Simulation summary

a free-standing (111) film of 8 cation layers cut from polar orthorhombic (Pca21) Hf0.5Zr0.5O2, polar axis c, Hf and Zr in alternate planes, with 4 H2O taken up on each face per 45 Å² cell | r2SCAN+rVV10 (remark: not checked against measurements) | mean cation Bader charge in cation layer 1 (counted from the polarization's positive face) 2.67 e | mean cation Bader charge in cation layer 2 (counted from the polarization's positive face) 2.67 e | mean cation Bader charge in cation layer 3 (counted from the polarization's positive face) 2.67 e | mean cation Bader charge in cation layer 4 (counted from the polarization's positive face) 2.67 e | mean cation Bader charge in cation layer 5 (counted from the polarization's positive face) 2.67 e | mean cation Bader charge in cation layer 6 (counted from the polarization's positive face) 2.67 e
a free-standing (-111) film of 5 cation layers cut from monoclinic (P21/c) ZrO2, with 1 × (3 O replaced by 2 N) on each face per 44 Å² cell | r2SCAN+rVV10 (remark: not checked against measurements) | mean cation Bader charge in cation layer 1 (counted from the surface, mean of both faces) 2.53 e | mean cation Bader charge in cation layer 2 (counted from the surface, mean of both faces) 2.66 e | mean cation Bader charge in cation layer 3 (counted from the surface, mean of both faces) 2.67 e
freestanding HfO2 membrane with (111) faces and 5 cation layers, derived from the monoclinic P21/c polymorph, each face with 2 O exchanged for NH per 49 Å² | r2SCAN+rVV10 (remark: not checked against measurements) | mean cation Bader charge in cation layer 1 (counted from the surface, mean of both faces) 2.58 e | mean cation Bader charge in cation layer 2 (counted from the surface, mean of both faces) 2.64 e | mean cation Bader charge in cation layer 3 (counted from the surface, mean of both faces) 2.65 e